Simulation summary

compound & case & functional & remark & stable charge state across the 4H-SiC band gap [e] \\
\hline
C dangling bond (backed by three C, a C on a Si site of the top layer) with added H near the interface of SiO2 on the polar faces of 4H-SiC (model 4) & Si-face (0001) 4H-SiC under study at interface 1 with SiO2, defect depth 1.1 Å in the 4H-SiC & DFT-HSE06 & one site in one model; shallow levels aren't counted; a lower structure may be missing & 0.00 \\